Calculations on KLuSeTe [Pmm2] with PW91 (remark: doubtful: it includes the strain energy of another functional's geometry) yield a ΔHf of -1.34 eV/atom.
Calculations on lithium fluoride [Fm-3m] (+0.8% uniaxial strain along [001]) with DFT (PBEsol) yield a wavenumber of the lowest-lying optical phonon at the Brillouin zone centre (negative if imaginary) of 281.5 1/cm, an average high-frequency dielectric constant of 2.082, a n_avg (long-wavelength limit, mean over directions) of 1.443 and a refractive index difference ne − no of 0.002. In experiments on unstrained LiF (Fm-3m), the refractive index is 1.39 (average index). In experiments on unstrained LiF (cubic, Fm-3m), the electronic permittivity is 1.9.